Relaxed structures from a DFT study of interstitial O near the interface of HfO2/SiO2 on Si0.5Ge0.5(001) strained to Si

They can include metastable forms and reference structures, such as a clean host or a free molecule. Learned potentials proposed many of the starting structures, and made any amorphous part.

A periodic cell (Ge40H4Hf33O131Si82), relaxed in r2SCAN:
290
Lattice="10.8885 0 0 0 10.8885 0 1.0953 -0.3708 38.3968" pbc="T T T"
O 2.833 2.767 0.003
O 8.296 8.145 0.045
Si 9.452 9.285 0.129
Si 4.026 3.874 0.154
Si 1.96 7.065 0.238
Si 4.023 9.452 0.213
Si 1.586 1.753 0.267
Si 7.203 6.981 0.336
Si 7.478 1.821 0.421
Si 9.109 3.633 0.425
Si 0.191 8.121 1.428
Si 2.824 0.107 1.485
Si 5.636 2.764 1.53
Ge 5.59 8.242 1.516
Si 8.471 0.06 1.561
Si 3.02 5.504 1.569
Ge 0.062 2.815 1.667
Si 8.301 5.428 1.669
Si 4.242 1.4 2.898
Si 9.749 6.81 2.926
Ge 1.526 9.534 2.87
Ge 7.002 9.622 2.927
Ge 6.915 4.109 3.047
Ge 1.541 4.217 2.967
Ge 4.305 6.862 3.016
Ge 9.738 1.339 3.099
Si 5.572 0.046 4.33
Si 2.903 2.765 4.292
Si 2.908 8.245 4.34
Si 8.369 8.192 4.28
Ge 0.245 -0.03 4.436
Si 8.341 2.757 4.402
Si 0.16 5.513 4.396
Ge 5.622 5.505 4.478
Ge 6.962 1.385 5.745
Ge 1.557 6.873 5.746
Ge 1.597 1.432 5.786
Ge 4.178 4.115 5.781
Si 9.705 4.121 5.767
Ge 7.047 6.899 5.803
Ge 9.66 9.529 5.773
Si 4.256 9.575 5.754
Si 2.937 0.043 7.172
Si 8.34 0.054 7.154
Ge 5.6 2.764 7.173
Si 11.036 2.754 7.162
Si 2.89 5.528 7.177
Si 8.383 5.481 7.168
Si 5.596 8.221 7.169
Ge 11.06 8.195 7.2
Ge 1.532 4.139 8.535
Ge 7.001 9.572 8.549
Ge 4.244 1.407 8.611
Si 9.682 1.392 8.554
Ge 6.992 4.149 8.574
Si 4.256 6.848 8.569
Ge 9.677 6.84 8.621
Ge 1.553 9.597 8.589
Ge 5.653 0.042 10.006
Si 10.989 0.018 9.964
Si 8.334 2.741 9.952
Si 2.901 2.828 9.963
Si 5.597 5.491 9.968
Ge 11.073 5.477 10.019
Si 2.925 8.211 9.97
Si 8.344 8.249 10.003
Ge 1.51 1.414 11.251
Ge 7.023 1.41 11.446
Ge 9.646 4.1 11.378
Si 4.261 4.153 11.375
Ge 1.553 6.899 11.406
Ge 6.954 6.878 11.359
Ge 4.288 9.543 11.405
Si 9.663 9.581 11.435
Si 2.893 0.11 12.653
Si 5.546 2.731 12.786
Ge 11.012 2.685 12.763
Si 8.319 5.53 12.758
Si 2.988 5.561 12.766
Si 10.995 8.197 12.815
Si 8.35 0.046 12.905
Ge 5.664 8.198 12.938
Ge 1.594 4.137 13.977
Ge 1.564 9.625 14.024
Ge 6.911 4.155 14.086
Si 4.215 1.336 14.162
Si 9.657 6.822 14.221
Ge 9.629 1.444 14.328
Ge 4.242 6.843 14.367
Ge 7.049 9.614 14.441
Si 2.628 2.567 15.374
Si 10.997 5.275 15.364
Si 0.488 0.27 15.54
Si 3.262 8.789 15.526
Si 5.056 10.465 15.508
Si 8.226 7.939 15.787
O 1.549 1.449 15.898
Si 8.515 3.554 15.861
O 10.091 4.019 15.957
Si 6.47 5.528 16.046
O 6.823 7.118 16.012
H 0.86 5.979 16.431
O 3.071 3.332 16.738
O 7.846 4.871 16.672
H 5.285 0.066 16.898
O 8.134 2.324 16.875
O 11.212 10.314 16.933
O 2.48 8.692 16.986
O 5.281 5.293 17.126
O 8.926 8.057 17.279
Si 1.294 9.389 17.875
Si 2.587 3.378 18.285
Si 7.858 2.689 18.436
O 1.062 3.953 18.405
O 10.095 5.911 18.351
Si 9.812 7.493 18.531
O 11.233 8.269 18.546
O 6.374 3.35 18.567
Si 5.319 4.575 18.573
O 2.695 1.891 18.89
O 9.223 3.475 18.907
O 3.783 4.238 18.994
Si 10.517 4.484 19.008
O 2.007 10.251 19.039
O 7.645 1.338 19.262
O 5.955 5.563 19.69
Si 2.1 0.759 19.861
O 9.045 7.734 19.973
O 0.587 1.254 20.223
O 6.728 10.007 20.334
Si 7.603 0.474 20.608
O 10.775 4.729 20.577
O 9.183 0.175 20.892
O 2.968 0.588 21.207
Si 6.427 5.149 21.187
Si 10.451 0.998 21.421
O 7.872 4.493 21.449
Si 9.244 7.967 21.572
Hf 6.046 8.752 21.666
O 5.324 4.11 21.807
O 6.429 6.622 21.888
O 10.416 8.923 21.949
O 7.093 1.198 21.953
O 3.303 5.728 22.018
Hf 9.766 4.438 22.181
O 4.189 8.202 22.225
O 10.091 2.386 22.258
O 9.365 6.551 22.418
O 7.907 8.539 22.41
O 2.872 3.124 22.522
O 1.594 7.663 22.504
Si 3.925 4.333 22.55
O 11.153 0.264 22.687
Si 3.059 7.156 22.72
O 5.448 10.243 22.913
Hf 3.171 1.013 23.128
O 11.336 4.797 23.499
Hf 0.745 9.207 23.475
O 2.64 9.928 23.628
Hf 7.636 6.614 23.688
Hf 6.617 0.835 23.852
O 4.932 1.929 23.909
O 1.638 1.796 24.11
O 3.883 4.567 24.208
O 6.515 4.985 24.169
Hf 10.483 1.518 24.309
O 8.451 1.958 24.336
O 8.906 4.848 24.303
O 3.396 7.181 24.395
O 5.928 7.598 24.389
Hf 1.885 3.811 24.529
Hf 4.488 9.175 24.47
O 11.512 7.806 25.013
Hf 10.477 6.013 25.086
O 8.785 7.44 25.135
O 10.671 10.575 25.073
O 6.262 10.139 25.225
Hf 5.085 5.905 25.328
O 3.754 0.319 25.4
Hf 7.547 3.583 25.354
O 11.032 3.058 25.606
O 1.424 5.46 25.823
O 6.618 1.659 25.87
Hf 4.58 2.184 26.048
O 2.757 2.994 26.256
O 5.631 3.993 26.28
Hf 2.204 7.301 26.358
O 3.76 8.758 26.373
O 6.743 6.259 26.663
O 3.807 6.007 26.854
O 8.641 9.754 26.861
O 9.83 5.976 26.957
Hf 6.86 -0.256 27.087
Hf 8.34 7.573 27.126
Hf 10.561 10.399 27.13
O 1.489 0.757 27.186
O 8.038 3.742 27.245
O 1.324 9.104 27.209
Hf 3.059 10.462 27.24
O 9.958 1.432 27.368
Hf 0.978 2.697 27.504
O 4.728 0.887 27.687
O 6.529 8.808 27.889
Hf 6.549 4.902 28.23
O 1.991 6.892 28.416
O 10.016 7.935 28.356
O 7.3 1.122 28.523
O 10.426 3.896 28.543
Hf 8.914 2.478 28.711
O 2.273 3.783 28.664
O 4.938 3.667 28.802
Hf 3.424 5.455 28.836
O 8.062 6.16 28.888
Hf 9.993 5.838 29.09
O 5.267 6.379 29.188
O 2.808 9.71 29.205
O 10.656 10.32 29.212
Hf 0.875 8.498 29.316
Hf 5.632 1.87 29.535
O 0.96 1.851 29.68
O 7.334 3.454 29.736
Hf 5.801 8.32 29.719
O 5.446 10.478 29.995
O 3.763 1.498 30.23
Hf 2.389 2.957 30.537
O 11.106 6.924 30.451
O 9.313 1.869 30.609
O 2.943 5.102 30.722
O 7.419 8.198 30.694
Hf 10.932 0.477 30.92
Hf 3.644 10.355 30.853
O 9.567 4.659 31.065
O 4.437 8.461 31.219
O 0.951 9.35 31.224
O 5.879 2.498 31.57
Hf 7.959 3.232 31.725
O 1.979 0.849 31.933
O 1.082 3.679 31.982
Si 10.604 4.495 32.282
Si 7.741 8.393 32.265
O 3.525 3.366 32.408
O 7.103 4.918 32.4
O 9.2 7.828 32.535
Hf 11.193 7.857 32.472
O 9.909 0.082 32.611
O 2.421 7.203 32.59
O 7.491 9.939 32.641
Si 4.861 2.592 32.844
Hf 2.54 5.174 32.791
O 7.83 1.694 32.956
O 11.261 5.802 32.956
O 3.243 9.829 33.029
O 6.526 7.579 33.076
Si 8.434 0.235 33.249
O 4.294 1.107 33.218
Si 2.779 0.466 33.32
O 4.75 5.932 33.269
Hf 4.085 7.942 33.282
O 9.78 3.573 33.375
Si 6.4 5.927 33.413
O 5.466 3.318 34.174
O 11.222 8.72 34.259
O 1.949 0.77 34.635
O 2.462 5.192 34.753
O 7.209 5.832 34.828
O 8.282 0.059 34.873
Si 9.999 3.428 35.037
O 3.444 7.61 35.143
O 11.524 2.874 35.382
O 3.503 2.541 35.649
O 8.799 2.511 35.574
O 9.668 4.913 35.569
O 9.282 7.466 35.567
Si 5.13 2.799 35.7
Si 10.78 8.14 35.689
O 6.208 1.566 35.838
Si 1.974 1.952 35.754
Si 8.516 6.053 35.779
Si 2.465 6.451 35.765
Si 7.821 1.241 35.873
O 11.846 6.981 36.057
O 5.461 3.803 36.946
O 10.834 9.224 36.932
O 1.88 1.257 37.215
O 2.887 5.884 37.232
O 7.909 5.963 37.284
O 8.153 0.783 37.376
H 5.72 9.629 37.365
H 10.684 3.678 37.49
O 3.994 7.963 38.2

A periodic cell (Ge40H4Hf33O131Si82, charge +1, net moment 1 μB), relaxed in r2SCAN:
290
Lattice="10.8885 0 0 0 10.8885 0 1.0953 -0.3708 38.3968" pbc="T T T"
O 2.855 2.74 0.035
O 8.323 8.115 0.084
Si 9.47 9.264 0.136
Si 4.041 3.855 0.158
Si 1.978 7.04 0.231
Si 4.049 9.428 0.219
Si 1.599 1.732 0.264
Si 7.221 6.955 0.342
Si 7.493 1.796 0.416
Si 9.132 3.607 0.43
Si 0.214 8.097 1.438
Si 2.842 0.081 1.492
Si 5.656 2.737 1.539
Ge 5.612 8.218 1.533
Si 8.482 0.034 1.573
Si 3.029 5.476 1.582
Ge 0.079 2.787 1.683
Si 8.32 5.395 1.68
Si 4.264 1.369 2.901
Si 9.774 6.777 2.928
Ge 1.549 9.504 2.875
Ge 7.025 9.59 2.941
Ge 1.561 4.184 2.978
Ge 4.322 6.833 3.019
Ge 9.756 1.307 3.106
Ge 6.937 4.073 3.054
Si 5.591 0.012 4.344
Si 2.926 2.729 4.307
Si 8.395 8.153 4.295
Si 8.363 2.725 4.428
Si 0.174 5.477 4.41
Si 2.928 8.214 4.363
Ge 5.64 5.467 4.489
Ge 0.267 10.824 4.452
Ge 6.986 1.341 5.757
Ge 1.626 1.391 5.799
Ge 4.201 4.078 5.792
Si 9.733 4.083 5.79
Ge 1.577 6.831 5.755
Ge 7.077 6.846 5.81
Si 4.283 9.54 5.772
Ge 9.688 9.485 5.782
Si 2.961 0.003 7.199
Si 8.367 0.008 7.175
Ge 5.628 2.726 7.192
Si 11.072 2.715 7.183
Si 8.405 5.432 7.204
Si 2.911 5.489 7.201
Si 5.625 8.165 7.173
Ge 11.083 8.15 7.226
Ge 7.037 9.496 8.548
Si 9.718 1.347 8.562
Ge 4.277 1.371 8.629
Ge 1.565 4.096 8.563
Ge 7.013 4.095 8.606
Si 4.286 6.804 8.581
Ge 1.58 9.546 8.609
Ge 9.708 6.789 8.651
Ge 5.686 -0.035 9.994
Si 11.017 -0.027 9.977
Si 8.367 2.676 9.97
Si 2.952 2.804 10.003
Si 5.609 5.442 9.995
Si 2.956 8.159 9.985
Si 8.367 8.188 10.042
Ge 11.104 5.423 10.068
Ge 1.555 1.368 11.243
Ge 7.075 1.291 11.428
Si 4.316 4.109 11.447
Ge 9.639 4.058 11.408
Ge 1.617 6.832 11.44
Ge 6.963 6.816 11.388
Ge 4.307 9.511 11.407
Si 9.707 9.52 11.454
Si 2.941 0.095 12.663
Ge 11.064 2.638 12.733
Si 5.643 2.627 12.751
Si 8.324 5.492 12.804
Si 11.076 8.168 12.819
Si 8.363 -0.084 12.937
Si 3.006 5.508 12.857
Ge 5.664 8.177 12.926
Ge 1.572 4.075 14.033
Ge 1.624 9.612 14.035
Ge 7.12 3.875 14.106
Si 4.276 1.323 14.161
Si 9.707 6.81 14.184
Ge 9.794 1.244 14.274
Ge 4.173 6.948 14.404
Ge 7.031 9.501 14.492
O 5.88 4.412 15.305
Si 2.686 2.541 15.405
Si 10.914 5.208 15.376
Si 0.598 0.193 15.529
Si 8.763 2.915 15.524
Si 5.067 10.454 15.535
Si 3.245 8.835 15.552
Si 8.233 7.784 15.781
O 1.627 1.398 15.914
Si 5.643 5.892 15.874
O 9.839 4.082 15.96
O 7.069 6.67 16.009
H 0.776 5.865 16.465
O 3.095 3.348 16.751
H 5.33 0.057 16.916
O 8.088 2.272 16.851
O 11.22 10.297 16.935
O 2.488 8.707 17.023
O 4.99 5.802 17.348
O 8.9 8.05 17.258
Si 1.287 9.388 17.909
O 6.452 3.745 18.202
Si 2.592 3.384 18.301
O 10.048 5.919 18.31
Si 7.787 2.833 18.351
O 1.059 3.971 18.386
Si 9.783 7.501 18.527
O 11.212 8.259 18.542
Si 5.258 4.783 18.573
O 9.203 3.51 18.816
O 2.676 1.887 18.877
O 3.797 4.216 19.024
Si 10.502 4.503 18.981
O 1.961 10.263 19.083
O 7.338 1.637 19.321
O 5.899 5.635 19.773
Si 2.079 0.785 19.888
O 8.998 7.751 19.949
O 0.587 1.325 20.248
O 6.664 10.149 20.315
O 10.736 4.759 20.546
Si 7.506 0.641 20.581
O 9.114 0.375 20.705
O 2.956 0.629 21.225
Si 6.407 5.221 21.249
Si 10.378 1.092 21.389
O 7.858 4.565 21.45
Si 9.221 8.031 21.545
Hf 6.03 8.86 21.655
O 10.419 8.98 21.849
O 5.323 4.163 21.86
O 6.42 6.707 21.924
O 7.085 1.273 21.997
O 3.303 5.791 22.014
O 10.047 2.473 22.246
Hf 9.75 4.517 22.183
O 4.185 8.271 22.229
O 9.345 6.633 22.419
O 7.897 8.638 22.377
O 2.865 3.183 22.536
O 1.586 7.728 22.478
Si 3.911 4.397 22.573
O 10.985 0.303 22.673
Si 3.05 7.221 22.712
O 5.419 10.322 22.92
Hf 3.17 1.071 23.148
Hf 0.708 9.261 23.437
O 11.322 4.866 23.49
O 2.591 9.993 23.618
Hf 7.618 6.696 23.705
Hf 6.6 0.898 23.886
O 4.922 2.002 23.939
O 1.591 1.835 24.064
O 3.853 4.64 24.223
O 6.502 5.061 24.174
Hf 10.443 1.565 24.303
O 8.424 2.027 24.349
O 8.889 4.916 24.3
O 3.376 7.247 24.387
O 5.912 7.669 24.416
Hf 1.858 3.855 24.521
Hf 4.462 9.232 24.467
O 11.496 7.861 24.983
Hf 10.46 6.072 25.087
O 8.776 7.51 25.147
O 10.654 10.625 25.072
O 6.239 10.193 25.235
Hf 5.068 5.968 25.335
O 3.731 0.371 25.388
Hf 7.529 3.651 25.36
O 11.016 3.109 25.598
O 1.406 5.513 25.818
O 6.604 1.712 25.896
Hf 4.567 2.24 26.068
O 2.733 3.032 26.24
O 5.612 4.05 26.277
Hf 2.181 7.354 26.345
O 3.739 8.81 26.368
O 6.735 6.299 26.67
O 3.785 6.066 26.854
O 8.621 9.803 26.872
O 9.816 6.024 26.959
Hf 6.835 -0.217 27.102
Hf 8.322 7.622 27.137
Hf 10.543 10.448 27.123
O 1.472 0.804 27.186
O 1.299 9.146 27.205
Hf 3.039 10.507 27.238
O 8.022 3.787 27.253
O 9.943 1.482 27.365
Hf 0.956 2.743 27.493
O 4.713 0.913 27.689
O 6.518 8.837 27.895
Hf 6.533 4.941 28.237
O 1.962 6.931 28.41
O 9.991 7.973 28.371
O 7.288 1.156 28.534
O 10.412 3.936 28.546
Hf 8.898 2.518 28.714
O 2.262 3.818 28.655
O 4.925 3.685 28.79
Hf 3.395 5.501 28.826
O 8.046 6.194 28.899
Hf 9.977 5.877 29.091
O 5.244 6.408 29.189
O 2.79 9.744 29.198
O 10.644 10.361 29.211
Hf 0.856 8.537 29.312
Hf 5.62 1.903 29.539
O 0.949 1.891 29.685
O 7.319 3.49 29.744
Hf 5.79 8.346 29.723
O 5.43 10.497 29.991
O 3.753 1.524 30.236
Hf 2.384 2.99 30.529
O 11.091 6.96 30.458
O 9.299 1.902 30.613
O 2.931 5.137 30.717
O 7.406 8.219 30.704
Hf 3.627 10.378 30.849
Hf 10.923 0.513 30.917
O 9.557 4.684 31.079
O 4.424 8.483 31.223
O 0.946 9.383 31.223
O 5.877 2.517 31.577
Hf 7.952 3.258 31.727
O 1.971 0.875 31.938
O 1.082 3.709 31.983
Si 10.601 4.52 32.289
Si 7.732 8.423 32.271
O 3.526 3.4 32.404
O 7.099 4.943 32.413
O 9.192 7.866 32.549
Hf 11.184 7.885 32.465
O 9.904 0.106 32.609
O 2.413 7.231 32.598
O 7.477 9.972 32.638
Si 4.854 2.618 32.846
Hf 2.534 5.203 32.782
O 7.83 1.726 32.975
O 11.254 5.829 32.96
O 3.241 9.854 33.034
O 6.522 7.609 33.091
Si 8.43 0.261 33.245
O 4.283 1.14 33.235
Si 2.773 0.49 33.321
O 4.747 5.959 33.275
Hf 4.079 7.969 33.282
O 9.79 3.59 33.389
Si 6.396 5.956 33.419
O 5.46 3.337 34.184
O 11.226 8.726 34.271
O 1.947 0.786 34.643
O 2.457 5.2 34.751
O 7.206 5.854 34.839
O 8.286 0.069 34.872
Si 10.006 3.439 35.043
O 3.444 7.623 35.154
O 11.529 2.888 35.406
O 8.814 2.517 35.598
O 9.669 4.919 35.589
O 9.286 7.473 35.593
O 3.508 2.55 35.678
Si 5.134 2.806 35.7
Si 10.787 8.139 35.694
O 6.217 1.578 35.849
Si 1.977 1.964 35.76
Si 8.516 6.06 35.782
Si 2.469 6.456 35.759
Si 7.829 1.248 35.87
O 11.854 6.987 36.082
O 10.837 9.22 36.95
O 5.467 3.799 36.962
O 1.887 1.258 37.224
O 2.897 5.873 37.227
O 7.912 5.958 37.294
O 8.157 0.772 37.377
H 5.749 9.604 37.374
H 10.719 3.668 37.507
O 4.026 7.933 38.222

A periodic cell (Ge40H4Hf33O131Si82), relaxed in r2SCAN:
290
Lattice="10.8885 0 0 0 10.8885 0 1.0953 -0.3708 38.3968" pbc="T T T"
O 2.855 2.737 0.01
O 8.32 8.114 0.06
Si 9.467 9.263 0.149
Si 4.04 3.852 0.17
Si 1.977 7.043 0.247
Si 4.046 9.424 0.231
Si 1.601 1.731 0.274
Si 7.492 1.796 0.43
Si 9.127 3.604 0.439
Si 7.219 6.958 0.353
Si 0.21 8.095 1.442
Si 2.84 0.079 1.493
Si 5.653 2.735 1.542
Ge 5.609 8.213 1.538
Si 8.482 0.032 1.576
Si 3.031 5.477 1.583
Ge 0.079 2.784 1.682
Si 8.316 5.397 1.681
Si 4.262 1.365 2.909
Si 9.77 6.775 2.937
Ge 1.551 9.502 2.884
Ge 7.024 9.588 2.948
Ge 1.56 4.182 2.983
Ge 4.325 6.825 3.034
Ge 9.759 1.303 3.113
Ge 6.938 4.07 3.061
Si 5.59 0.009 4.345
Si 2.925 2.728 4.304
Si 8.393 8.152 4.295
Si 8.365 2.719 4.419
Si 0.177 5.477 4.411
Si 2.928 8.209 4.357
Ge 5.643 5.461 4.49
Ge 0.267 10.82 4.45
Ge 6.986 1.343 5.76
Ge 1.627 1.39 5.8
Ge 4.198 4.074 5.799
Si 9.731 4.08 5.79
Ge 1.577 6.834 5.762
Ge 7.078 6.845 5.815
Si 4.28 9.535 5.774
Ge 9.686 9.484 5.788
Si 2.961 0.003 7.193
Si 8.365 0.008 7.165
Ge 5.625 2.722 7.184
Si 11.071 2.712 7.178
Si 8.408 5.432 7.198
Si 2.908 5.487 7.192
Ge 11.08 8.148 7.219
Si 5.624 8.163 7.17
Ge 7.038 9.498 8.547
Si 9.716 1.344 8.559
Ge 4.278 1.367 8.63
Ge 1.564 4.094 8.563
Ge 7.011 4.094 8.6
Si 4.282 6.801 8.579
Ge 1.578 9.545 8.606
Ge 9.711 6.785 8.654
Ge 5.685 -0.037 9.983
Si 11.017 -0.028 9.97
Si 8.365 2.677 9.958
Si 2.952 2.8 9.989
Si 5.608 5.44 9.985
Si 2.955 8.159 9.976
Si 8.368 8.188 10.027
Ge 11.101 5.418 10.059
Ge 1.554 1.369 11.24
Ge 7.074 1.292 11.421
Si 4.314 4.105 11.438
Ge 9.637 4.052 11.406
Ge 1.616 6.83 11.434
Ge 6.963 6.817 11.38
Ge 4.303 9.513 11.403
Si 9.706 9.518 11.447
Si 2.941 0.093 12.648
Si 5.64 2.626 12.743
Ge 11.061 2.637 12.72
Si 3.005 5.504 12.844
Si 8.321 5.493 12.787
Si 11.076 8.167 12.809
Si 8.363 -0.082 12.924
Ge 5.664 8.177 12.91
Ge 1.573 4.07 14.027
Ge 1.627 9.61 14.03
Ge 7.121 3.877 14.094
Si 4.274 1.319 14.154
Si 9.703 6.808 14.176
Ge 9.797 1.24 14.269
Ge 4.178 6.941 14.392
Ge 7.032 9.502 14.482
O 5.903 4.411 15.322
Si 2.688 2.535 15.391
Si 10.91 5.206 15.358
Si 0.602 0.193 15.518
Si 8.764 2.916 15.505
Si 3.252 8.829 15.538
Si 5.067 10.447 15.523
Si 8.234 7.792 15.766
O 1.63 1.397 15.92
Si 5.648 5.896 15.866
O 9.838 4.083 15.962
O 7.066 6.685 16.024
H 0.767 5.863 16.453
O 3.101 3.34 16.746
O 8.088 2.279 16.843
H 5.319 0.052 16.908
O 11.224 10.301 16.935
O 2.496 8.706 17.02
O 4.994 5.802 17.345
O 8.906 8.054 17.252
Si 1.293 9.388 17.895
O 6.453 3.741 18.222
Si 7.793 2.832 18.339
Si 2.596 3.382 18.289
O 10.052 5.922 18.319
O 1.063 3.967 18.387
Si 9.789 7.508 18.514
O 11.219 8.263 18.543
Si 5.257 4.784 18.564
O 9.205 3.51 18.82
O 2.68 1.889 18.883
O 3.797 4.216 19.022
Si 10.506 4.501 18.972
O 1.964 10.259 19.083
O 7.355 1.632 19.315
O 5.892 5.637 19.774
Si 2.08 0.781 19.879
O 9.005 7.756 19.947
O 0.588 1.321 20.249
O 6.668 10.149 20.318
O 10.739 4.751 20.543
Si 7.51 0.643 20.578
O 9.115 0.368 20.721
O 2.953 0.628 21.226
Si 6.405 5.219 21.243
Si 10.384 1.089 21.391
O 7.858 4.565 21.455
Si 9.224 8.028 21.54
Hf 6.034 8.855 21.647
O 5.325 4.16 21.863
O 6.418 6.703 21.926
O 10.416 8.979 21.863
O 7.081 1.277 21.993
O 3.304 5.79 22.017
Hf 9.754 4.515 22.174
O 4.188 8.271 22.237
O 10.051 2.469 22.251
O 9.348 6.63 22.418
O 7.897 8.631 22.374
O 2.864 3.183 22.538
O 1.588 7.727 22.483
Si 3.913 4.396 22.573
O 10.996 0.303 22.675
Si 3.052 7.22 22.715
O 5.428 10.315 22.918
Hf 3.168 1.069 23.142
Hf 0.711 9.261 23.441
O 11.323 4.863 23.491
O 2.595 9.991 23.621
Hf 7.62 6.69 23.701
Hf 6.602 0.897 23.881
O 4.922 1.997 23.936
O 1.594 1.834 24.067
O 3.855 4.638 24.224
O 6.504 5.057 24.176
Hf 10.446 1.564 24.304
O 8.426 2.024 24.349
O 8.891 4.915 24.304
O 3.379 7.244 24.39
O 5.915 7.664 24.42
Hf 1.859 3.854 24.523
Hf 4.468 9.229 24.466
O 11.498 7.861 24.986
Hf 10.461 6.071 25.087
O 8.776 7.507 25.146
O 10.656 10.624 25.074
O 6.242 10.192 25.234
Hf 5.071 5.965 25.338
O 3.734 0.369 25.392
Hf 7.531 3.649 25.361
O 11.019 3.107 25.601
O 1.408 5.512 25.818
O 6.606 1.711 25.893
Hf 4.569 2.235 26.067
O 2.736 3.031 26.241
O 5.614 4.047 26.279
Hf 2.184 7.352 26.349
O 3.742 8.808 26.369
O 6.737 6.297 26.673
O 3.788 6.063 26.855
O 8.624 9.803 26.873
O 9.819 6.025 26.96
Hf 6.837 -0.216 27.101
Hf 8.325 7.62 27.138
Hf 10.546 10.446 27.127
O 1.475 0.801 27.186
O 1.303 9.144 27.207
Hf 3.043 10.505 27.242
O 8.025 3.786 27.253
O 9.946 1.48 27.368
Hf 0.961 2.74 27.498
O 4.717 0.912 27.689
O 6.518 8.839 27.895
Hf 6.537 4.94 28.24
O 1.969 6.932 28.412
O 9.995 7.974 28.371
O 7.292 1.158 28.533
O 10.415 3.937 28.545
Hf 8.902 2.518 28.718
O 2.266 3.818 28.656
O 4.93 3.687 28.794
Hf 3.4 5.5 28.832
O 8.049 6.196 28.899
Hf 9.981 5.877 29.096
O 5.249 6.409 29.189
O 2.794 9.747 29.203
O 10.648 10.361 29.212
Hf 0.859 8.536 29.318
Hf 5.625 1.904 29.545
O 0.952 1.891 29.682
O 7.324 3.491 29.745
Hf 5.791 8.348 29.726
O 5.436 10.504 29.996
O 3.755 1.527 30.232
Hf 2.386 2.991 30.533
O 11.097 6.958 30.455
O 9.306 1.903 30.612
O 2.934 5.135 30.718
O 7.407 8.219 30.703
Hf 10.927 0.512 30.921
Hf 3.633 10.382 30.855
O 9.562 4.687 31.075
O 4.426 8.487 31.222
O 0.944 9.382 31.226
O 5.876 2.523 31.577
Hf 7.956 3.261 31.734
O 1.973 0.875 31.935
O 1.082 3.707 31.983
Si 10.602 4.52 32.29
Si 7.735 8.42 32.272
O 3.527 3.398 32.405
O 7.1 4.946 32.41
O 9.195 7.86 32.54
Hf 11.188 7.886 32.479
O 9.905 0.108 32.608
O 2.416 7.23 32.596
O 7.483 9.969 32.636
Hf 2.537 5.202 32.792
Si 4.856 2.618 32.85
O 7.829 1.72 32.962
O 11.258 5.829 32.96
O 3.238 9.853 33.031
O 6.524 7.607 33.09
Si 8.431 0.259 33.249
O 4.286 1.133 33.219
Si 2.773 0.491 33.322
O 4.748 5.96 33.273
Hf 4.079 7.968 33.292
O 9.785 3.591 33.384
Si 6.398 5.954 33.424
O 5.462 3.335 34.185
O 11.219 8.732 34.273
O 1.945 0.787 34.639
O 2.464 5.204 34.752
O 7.207 5.852 34.838
O 8.285 0.071 34.871
Si 10.004 3.439 35.047
O 3.442 7.622 35.151
O 11.529 2.887 35.394
O 8.806 2.517 35.582
O 9.668 4.922 35.579
O 9.282 7.474 35.58
O 3.507 2.55 35.66
Si 5.134 2.806 35.71
Si 10.781 8.144 35.702
O 6.215 1.573 35.84
Si 1.978 1.962 35.766
Si 8.515 6.061 35.792
Si 2.467 6.456 35.772
Si 7.827 1.247 35.879
O 11.848 6.983 36.062
O 5.469 3.798 36.963
O 10.841 9.218 36.952
O 1.889 1.255 37.222
O 2.892 5.878 37.233
O 7.911 5.958 37.296
O 8.162 0.776 37.378
H 5.75 9.598 37.385
H 10.701 3.649 37.504
O 4.021 7.933 38.213
